Computed values

Task: estimate the r2SCAN+rVV10 result for rhombohedral tristrontium dibismuthide [R-3].
Answer: 1D u_rms(Sr) at 0 K 0.048 Å and 1D u_rms(Bi) at 0 K 0.037 Å

Task: estimate the r2SCAN meta-GGA result for cubic Cu6O8Sn [Fm-3m].
Answer: E_f -0.9 eV per atom